1. ordered LaAs₀.₅Sb₀.₅ (R3̄m): DFT (r2SCAN) density of states within about 0.4 eV of the Fermi energy 0.122 states/eV per atom
2. Nb₃TiC₂Sn₂ (P3m1): rev-vdW-DF2 density of states within about 0.4 eV of the Fermi energy 0.526 states/eV per atom
3. Ba5AuAg4 (P4/mmm): BEEF-vdW density of states within about 0.4 eV of the Fermi energy 0.837 states/eV per atom
4. La-Rh-Cu-In compound La₃Rh₂CuIn₃ (P31m), neutral indium antisite on the lanthanum site (InLa), 27-atom supercell: r2SCAN+rVV10 density of states within about 0.4 eV of the Fermi energy 0.589 states/eV per atom
5. ordered Hf₀.₆Ti₀.₄N (I4/mmm), neutral hafnium vacancy (VHf) (site 2 of 2), 50-atom supercell: DFT (r2SCAN) density of states within about 0.4 eV of the Fermi energy 0.340 states/eV per atom
6. Pt-Ni-Cu-Al compound Pt₂Ni₂Cu₅Al (C2): DFT-PBEsol density of states within about 0.4 eV of the Fermi energy 0.550 states/eV per atom
7. MoSi2-type Ti₂Pd, rhodium replacing titanium (RhTi), site fraction 1/18: hybrid DFT (HSE06) density of states within about 0.4 eV of the Fermi energy 0.556 states/eV per atom
8. NiAs-type scandium monotelluride (P6₃/mmc): DFT-PBEsol density of states within about 0.4 eV of the Fermi energy 0.774 states/eV per atom
9. Ni-Cu-In compound Ni₄CuIn (F4̄3m), neutral oxygen interstitial (Oᵢ), 24-atom supercell: HSEsol (remark: not the ground state; doubtful) density of states within about 0.4 eV of the Fermi energy 0.539 states/eV per atom
10. FePdNi (I4mm), neutral Ni-on-Fe antisite, 27-atom cell: DFT (r2SCAN) density of states within about 0.4 eV of the Fermi energy 0.691 states/eV per atom, degree of spin polarisation around EF -57.40 %, total spin moment ms of the cell 35.26 μ_B, maximum spin magnetic moment on a single atom 3.278 μ_B
11. V-Ni compound V₄Ni₅ (I4/mmm), zinc replacing nickel (Zn_Ni) (next to 8 Ni and 4 V), site fraction 1/15: WC density of states within about 0.4 eV of the Fermi energy 1.145 states/eV per atom
12. Y3Sc2Sb3 (P63/mcm), La substituting for Y, 5.56% La: r2SCAN+SOC density of states within about 0.4 eV of the Fermi energy 0.772 states/eV per atom
13. NbRh (P4/mmm), Mo substituting for Rh, 1 in 16: DFT-PBEsol density of states within about 0.4 eV of the Fermi energy 0.887 states/eV per atom
14. Mg-Y-Sn compound MgYSn₂ (I4̄2m), neutral tin vacancy (VSn) (10-fold site), 32-atom supercell: DFT (r2SCAN) density of states within about 0.4 eV of the Fermi energy 0.333 states/eV per atom
15. scandium telluride (ScTe₃), neutral scandium vacancy (VSc) in a sheet, 32-atom supercell: r2SCAN+SOC (remark: doubtful) density of states within about 0.4 eV of the Fermi energy 0.397 states/eV per atom
16. ScIBr (P21/m): r2SCAN+D3(BJ) density of states within about 0.4 eV of the Fermi energy 0.718 states/eV per atom, Voigt–Reuss–Hill shear modulus 11.02 GPa, VRH-averaged elastic modulus E 27.96 GPa, Poisson's ratio (Hill) 0.268
17. Ba-Mn-Al compound BaMnAl₃ (Pm3̄m), lanthanum replacing barium (LaBa), site fraction 1/8: DFT (LDA) (remark: doubtful) density of states within about 0.4 eV of the Fermi energy 0.431 states/eV per atom
18. La-Ga compound LaGa₂ (P6/mmm): WC density of states within about 0.4 eV of the Fermi energy 0.613 states/eV per atom
19. Ca-Mg-Rh compound CaMg₂Rh (Pnma): HSE03 density of states within about 0.4 eV of the Fermi energy 0.417 states/eV per atom
20. Pd-Au-Al compound Pd₆Au₅Al (Immm), neutral palladium vacancy (VPd) (next to 1 Al, 7 Au and 5 Pd), 24-atom supercell: optPBE-vdW density of states within about 0.4 eV of the Fermi energy 0.401 states/eV per atom
21. barium magnesium copper arsenide (BaMgCuAs₂) (I4̄m2), neutral barium vacancy (VBa), 25-atom supercell: mTASK density of states within about 0.4 eV of the Fermi energy 0.533 states/eV per atom
22. Mg-Sc-Ir compound MgSc₆Ir₅ (C2/m), manganese replacing iridium (MnIr) (site 1 of 3), site fraction 1/10: HSE03 density of states within about 0.4 eV of the Fermi energy 0.402 states/eV per atom
23. Hf6ZrNbN8 (P3m1), C substituting for N (site 7 of 8), 12.5% C: vdW-DF-C09 density of states within about 0.4 eV of the Fermi energy 0.258 states/eV per atom
24. yttrium iridate (Fd3̄m), fluorine replacing oxygen (FO) (next to 2 Ir), site fraction 1/28: DFT (r2SCAN) density of states within about 0.4 eV of the Fermi energy 0.406 states/eV per atom